Simulation summary

scalar-relativistic CCSD(T) gives a free pair of neutral nitrogen and ruthenium atoms (lowest-energy state found, with respect to the isolated atoms) (remark: not checked against measurements) an energy relative to the separated atoms at R = 0.45 Å of 848.1 eV, an energy relative to the separated atoms at R = 0.5 Å of 629.9 eV, an energy relative to the separated atoms at R = 0.6 Å of 352.8 eV, an energy relative to the separated atoms at R = 0.7 Å of 192.2 eV, an energy relative to the separated atoms at R = 0.8 Å of 103.0 eV and an energy relative to the separated atoms at R = 0.9 Å of 54.35 eV.

HSE06 gives N-vacancy defect near the interface between Si3N4 and Si(111) (interface 2, depth 2.2 Å into a-Si3N4, 3 silicon neighbors) (remark: one site in one model; a metastable level; this method missed its lab check; includes rebonding) a vertical transition level relative to the Si valence band maximum, q = 0 → +1 of -0.01 eV, an E_rel (q: 0 → +1, after the vertical transition) of 0.99 eV and a configuration coordinate displacement ΔQ for the +1/0 transition of 4.1 amu^½ Å.

rev-vdW-DF2 gives the overall reaction Mo(PF3)6(g) + 6 H2O2(g) → Mo(s) + 6 POF3(g) + 6 H2O(g) (remark: this method missed its lab check, putting depositions too far uphill) an electronic contribution to the reaction energy of -19.65 eV, a reaction free energy at 200 °C with each gas at 1 bar of -23.13 eV, a reaction free energy at 300 °C with each gas at 1 bar of -23.80 eV and a reaction free energy at 400 °C with each gas at 1 bar of -24.44 eV.

ωB97M-V/C-PCM//B3LYP-D4 predicts that the aqueous cleavage of the Si-H bond of Si(GeH3)2(OH)-H (a cluster model of SiGe) by HF2⁻ (3 further explicit waters, etchant at 1 mol/L, associative path) (remark: this method missed its lab check) has a ΔG of the reactant complex vs. separated reactants (25 °C) of 24.8 kJ mol⁻¹, a free energy of the Si–F bond-forming transition state TS1 relative to the isolated reactants at 25 °C of 46.8 kJ mol⁻¹, a ΔGIM relative to the sum of the isolated reactants (adduct intermediate, T = 25 °C) of 29.1 kJ mol⁻¹, a ΔG‡ of TS2 measured from the separated reactants at 25 °C (Si–H scission and 2 H transfers) of 73.9 kJ mol⁻¹ and a free energy of the product complex with respect to the isolated reactants at 25 °C of -64.7 kJ mol⁻¹.

HSE06-D3(BJ)//r2SCAN+rVV10 predicts that the reaction Si-H* + SiH3Me → Si-SiH2Me* + H2 (SiH3Me = methylsilane) on Si(100)-(2×1) with H-Si-Si-H surface dimers (one H per dimer atom) (1.18 nm² surface unit cell) (remark: r2SCAN+rVV10 missed its lab check on barriers) has an energy barrier with respect to the adsorbed state of 2.27 eV and a saddle-point energy relative to the isolated reactants of 1.91 eV.

r2SCAN+rVV10 gives a gain peak (mostly the rock of CH3 bonded to N) in the infrared difference spectrum (after less before, reacting groups only, field normal to the surface, 20 cm-1 line width) of the step N-H* + Hf(NMe2)4 → N-Hf(NMe2)3* + HNMe2 on β-Si3N4(0001) covered with NH2 (6.0 nm⁻²) and NH (6.0 nm⁻²) (1.5 nm² supercell) (remark: not checked against measurements; the product may have lower forms) an integrated absorption intensity A gained per cell, as for one IR line of equal height of 12 km/mol.

PBEsol predicts that the band of the bend of AsH bonded to Al and C (mixed with the skeletal bend at C bonded to As and three C; the lower in wavenumber of 2 such; one mode per cell) at the reacting site after the step AsH2C(CH3)3(g) → AsHC(CH3)3* + H* (at two bonded surface atoms (bare Al and bare As)) on clean AlAs(110) (1.4 nm² supercell) (remark: not checked against measurements; the product may have lower forms) has a surface-normal component of the infrared intensity per cell of 0.8 km/mol.

r2SCAN+rVV10 on rescaled PBEsol geometries predicts that the (221) surface of TiN (Fm-3m) (unreconstructed, vicinal to N-ended (111), lowest-energy edge termination in PBEsol at midway chemical potentials, whose least coordinated atom is N with 3 neighbours, with 0.67 fewer N atoms per period than the crystal and its terraces would have) (remark: not checked against measurements) has a surface energy σ (chemical potentials midway between the pure elements' limits) of 3.28 J/m2.

PBEsol gives a single Mo adatom on W(110) with Ni in a quarter of its top layer (remark: the same calculation in r2SCAN+rVV10 missed its lab check on metal adatoms; the added element's arrangement is assumed) an Ead, free-atom reference (negative for exothermic adsorption) of -6.418 eV.

scalar-relativistic r2SCAN predicts that a free pair of neutral copper and bismuth atoms (lowest-energy state found, with respect to the isolated atoms) (remark: not checked against measurements; lacks spin-orbit coupling, which matters here) has an energy relative to the separated atoms at R = 1.8 Å of 3.092 eV, an energy relative to the separated atoms at R = 2 Å of -0.356 eV and an energy relative to the separated atoms at R = 2.2 Å of -1.664 eV.

r2SCAN gives Si at the Mo/TiN coincidence phase boundary, (110) plane of Mo against the N-terminated (111) plane of TiN (0.98 nm² of interface per solute atom, surface cell ratio 14:13, relative rotation 0.8°, residual TiN strain 0.2% / -2.7%) (remark: this method missed its lab check; an idealized interface, with no sites tried inside the TiN; the fracture surfaces are metastable) a Δ(2γ_int) per solute atom in the Rice-Wang model, solute on the TiN fracture surface (negative = embrittling) of -1.35 eV and a change in work of separation per unit area, solute on the TiN fracture surface of -0.22 J/m2.

r2SCAN+rVV10 predicts that an inhibitor layer of iodoethane (bound by EtI → C2H5* + I*) on Cu (111), bare (1.48 nm² supercell, coverage of 0.7 molecules/nm²) has a fraction of the surface shadowed by the molecules' van der Waals spheres of 0.21, a maximum pinhole diameter of 9.0 Å and a mean h_top of the molecules, measured from the surface of 3.8 Å.

r2SCAN+rVV10 gives HF-treated amorphous InGaZnO4 (bare before treatment, 6.0 HF/nm² adsorbed) (surface unit cell of 1.16 nm²) (remark: a rebuilt layer, which a real surface needn't reach; one patch of a glass that a learned potential made) a Q_Bader (mean, before modification) of surface O that ends up bonded to 1 added H of -1.24 e, a mean net atomic charge (Bader) after modification, surface O with 1 added H neighbours of -1.25 e, a mean length of the intact back bonds to Ga, In, Zn before the modification (surface O bonded to 1 H of the added atoms) of 1.913 Å and a mean length of the intact back bonds to Ga, In, Zn after the modification (surface O bonded to 1 H of the added atoms) of 1.996 Å.

r2SCAN+rVV10 predicts that polar orthorhombic (Pca21) Hf0.5Zr0.5O2 with Pb on 3.12% of the cation sites and compensating vacancies on 1.56% of the O sites (stress-free, one quasi-random Zr16Hf15PbO63 cell) has an effective coordination number (ECN) of Pb of 6.0, a mean bond length around Pb of 2.423 Å, an effective coordination number (ECN) of Hf of 6.7, a mean bond length around Hf of 2.129 Å, an effective coordination number (ECN) of Zr of 6.7 and a mean bond length around Zr of 2.144 Å.

rev-vdW-DF2 predicts that the bond-breaking step that turns adsorbed Ni(CH2CHCH2)2 into adsorbed Ni(CH2CHCH2)(CH2CHCH) plus hydrogen adatom on Al/Ni-terminated NiAl(110) (remark: this method puts whole depositions too far uphill) has a ΔE of reaction with adsorbates at infinite separation of -0.47 eV.

r2SCAN+rVV10 predicts that a freestanding (211)-oriented antipolar Pbca HfO2 thin film with a thickness of 5 cation layers (indices based on a 10.0 × 5.2 × 5.0 Å unit cell, +1.5% in-plane biaxial strain, no adsorbates) (remark: not checked against measurements; the k-mesh can miss a band edge) has an electron affinity from the bulk CBM, averaged over both surfaces of 2.66 eV.

rev-vdW-DF2 gives CH2C(C)C(CH2)CH2(a) → CH2C(C)C(CH)CH2(a) + H(a) on the Ru(10-15) facet a carbon-hydrogen distance in the activated complex (bond being broken) of 1.58 Å, a magnitude of the imaginary vibrational wavenumber at the saddle point, slab kept rigid of 839 cm^-1, a Bader charge on the adsorbate in the transition state (net) of -1.25 e and a zero-point energy correction to the forward activation energy of -0.20 eV.

RPBE on r2SCAN+rVV10 geometries gives one Bi atom on free-standing monolayer 1H-MoS2 with two neighbouring empty S columns (remark: not checked against measurements) an energy barrier for passing through the monolayer from the landing site of 4.05 eV.

HSE06 gives technetium incorporated on the aluminum sublattice in wurtzite AlN (P63mc) (global-minimum configuration found for each charge state) (remark: not checked against measurements) a lowest principal elastic dipole moment at charge 0 (positive sign: defect expands the lattice) of 0.8 eV, a P2 (q = 0), elastic dipole tensor eigenvalue with P1 ≤ P2 ≤ P3 (positive for expansion) of 8.2 eV and a largest principal value of the elastic dipole tensor in charge state 0 (positive for lattice expansion) of 8.2 eV.

rev-vdW-DF2 gives a 5-layer stack of MoS2 in AbA CaC AbA CaC AcA stacking (stacking written from the bottom layer up, anion sites capitalized) (remark: not checked against measurements) a vdW gap d_vdW between layers 1 and 2 from the bottom (atomic plane to atomic plane) of 3.019 Å, a vdW gap d_vdW between layers 2 and 3 from the bottom (atomic plane to atomic plane) of 3.017 Å, a vdW gap d_vdW between layers 3 and 4 from the bottom (atomic plane to atomic plane) of 3.017 Å and a vdW gap d_vdW between layers 4 and 5 from the bottom (atomic plane to atomic plane) of 3.042 Å.

r2SCAN+rVV10 predicts that Ca-Ti co-doped wurtzite GaN with 4.17% Ca and 4.17% Ti on the cation sites (σ = 0, single SQS configuration, Ga44Ca2Ti2N48) has an effective coordination number (ECN) of Ga of 4.0, a mean bond length around Ga of 1.948 Å, an effective coordination number (ECN) of Ca of 4.0, a mean bond length around Ca of 2.237 Å, an effective coordination number (ECN) of Ti of 4.0 and a mean bond length around Ti of 1.926 Å.

HSE06 predicts that P21/c HfO2 co-doped with 3.12% Sc on the cation sublattice and 1.56% H on the anion sublattice (σ = 0, single SQS configuration, Hf31ScO63H) has a tr(ε^S)/3 (static, relative) of 16.8, a smallest principal component of the clamped static dielectric tensor of 14.2, an intermediate principal clamped static permittivity ε^S of 17.3 and a largest principal static relative permittivity ε^S of 18.8.

r2SCAN on r2SCAN+rVV10 geometries predicts that the reaction Si-O + HF → Si-F + H-O of one molecule with one Si-O bond in amorphous Si4O5N2 (mean over 3 typical bonds) (remark: barely checked against measurements; a learned potential made the glass; probably about 0.2 eV too low, to judge by coupled cluster on molecules; at some sites the attacked bond doesn't fully break; at some sites a higher saddle may lie on the way) has a reaction barrier measured from the free molecule and the empty glass of 1.21 eV and an activation energy Ea from the lowest-energy pre-reaction state at the bond of 1.51 eV.

HSE06 gives iridium incorporated on the zirconium sublattice in zirconium oxide (ZrO2) (P42/nmc) an E_ZPL (hole capture, initial charge -1) of 3.35 eV, a reorganisation energy λ for hole capture by a centre of charge -1 of 0.88 eV, an average phonon energy for hole capture in charge state -1 of 77 meV, a lower bound on the Huang–Rhys factor S for hole capture in charge state -1 of 11.5, a ΔEb (classical, nonradiative hole capture, q = -1) of 1.71 eV and an Eem (radiative h⁺ capture, initial charge -1) of 2.46 eV.

harmonic transition-state theory on optB88-vdW//rev-vdW-DF2 gives the Ir(CH2CHCH2)(CO)3 + H → Ir(CO)3 + CH3CHCH2 reaction with all species adsorbed on Ir(211) (remark: the same calculation in rev-vdW-DF2 missed its lab check on barriers; only an estimate, as no saddle converged) a 300 °C reverse rate constant per site at unit coverages, log10(k/s⁻¹) of -6.1.

r2SCAN+rVV10 predicts that α-PbO2-type TiO2 co-doped with 1 Zn on Ti sites and 2 F on O sites in 8 formula units (lowest-energy config. found, stress σ = 0) (remark: this method missed its lab check; these methods wrongly put other TiO2 phases below rutile; the α-PbO2-type cell's phonons weren't tested) has an energy with the rutile phase taken as zero of 4.9 meV per formula unit.

r2SCAN+rVV10 gives one H2 molecule in regular-density glassy SiO2 (structure created by bond switching) (bottleneck geometry for a single cell: centre to nearest atom of the empty glass 2.13 Å, ring composition 9 Si and 9 O, shortest guest–glass separation H···O 2.24 Å) (remark: this method missed its lab check on average over such films; the glass is a bond-switching model) an Ea for permeation (highest transition state on the easiest route through the glass vs. the free gas) of 0.41 eV, an energy barrier for diffusion along the easiest path through the glass (highest point minus lowest-energy site) of 0.53 eV and a zero-point energy (ZPE) correction to the energy barrier for permeation of 0.11 eV.

LAK on r2SCAN geometries gives an In atom (neighbours O at 2.07, 2.07, 2.09 and 2.14 Å; nearest metal Zn at 3.12 Å; 2.29 Å from the defect) at an O vacancy (charge +1; the missing O was bonded to 2 In and 1 Zn; nearest metals Zn at 1.7 Å, In at 1.8 Å, In at 2.3 Å, In at 3.3 Å and Zn at 3.6 Å) in amorphous indium-zinc oxide (1:2 In:Zn) (remark: not checked against measurements; a learned potential made the glass; the isotropic part lacks core polarization; this form is never the stable one in HSE06) an isotropic hyperfine parameter a for In-115 of 8.9 MHz, a smallest-magnitude eigenvalue of the In-115 hyperfine matrix of 4.7 MHz, a principal hyperfine parameter Aii of ¹¹⁵In (second largest in magnitude) of 5.5 MHz and a strongest principal hyperfine coupling to the indium-115 nucleus of 16.6 MHz.

r2SCAN predicts that 4H-SiC (P63mc) with Te on 2.78% of the C sites (1.3×10²¹ cm⁻³) (periodic array of neutral dopants, site beside 4 Si (hexagonal), at the undoped r2SCAN lattice, site symmetry m, no spin-orbit coupling) (remark: not checked against measurements; another form is close in energy, and other methods may prefer it; the valence band edge is ill-defined) has a shift on doping of the fourth-lowest level into which the valence band edge splits of 0.499 eV and a spectral weight of the fourth-lowest level into which the valence band edge splits of 20 %.

r2SCAN predicts that an O atom (bonded to 3 In and 1 Zn; 2.67 Å from the defect) at an O vacancy holding one H (charge +1; as H on metal; the missing O was bonded to 1 In and 3 Zn; nearest metals Zn at 1.8 Å, In at 2.1 Å, Zn at 2.4 Å, Zn at 2.4 Å and In at 3.6 Å) in amorphous mixed oxide of indium, gallium and zinc in the atomic proportions 5:1:6 (remark: not checked against measurements; a learned potential made the glass; without the cell's charged background, about 0.2 eV higher per unit of positive charge; with the core hole its sign may differ) has a ΔEB(O 1s, initial state) with respect to the pristine-film O average of 0.09 eV and an initial-state contribution to the O 1s binding energy shift, referenced to the same atom with no defect present of 0.09 eV.

r2SCAN+rVV10 gives SiH2(NEt2)2 adsorbed on fluorinated α-Al2O3(0001), with 15.3 bridging F per nm² (intact molecule, surface coverage 0.73 nm^-2) (remark: not checked against measurements) an adsorbate binding energy Eb (more negative = stronger binding) of -0.55 eV.

ωB97M-V/C-PCM//B3LYP-D4 gives the cleavage of the Si–O bond by aqueous F⁻ in the Si(OH)3-OSi(OH)3 cluster model of SiO2 (associative attack at 1 molar etchant, with 2 more water molecules included explicitly) (remark: this method missed its lab check) an effective activation Gibbs energy at 25 °C (maximum rise above the lowest preceding minimum, reactants included) of 56.2 kJ mol⁻¹ and a log₁₀(k_TST/s⁻¹) per bond (25 °C, [etchant] = 1 M) of 3.0.